Computed values

formula  system  theory  remark  result
Ge vacancy near the SiO2/strained Si0.75Ge0.25(110) interface (in-plane lattice parameter of Si)  2.8 Å from the interface 1 plane, in Si0.75Ge0.25, coordinated to 4 Si  HSE  one site in one model; this method missed its lab check  isotropic hyperfine coupling constant A_iso of the 29Si nucleus with the most spin density, charge state +1 -266.8 MHz
Si vacancy near the interface of a HfO2/SiO2 stack on Si(001)  on the Si side, 7.2 Å from interface 1 (SiO2 on the top (001) face of Si), site with 4 Si nearest neighbors  HSE  one site in one model; the defect moves or rebonds away from this site; this method missed its lab check  isotropic hyperfine coupling constant A_iso of the 29Si nucleus with the most spin density, charge state -1 -297.8 MHz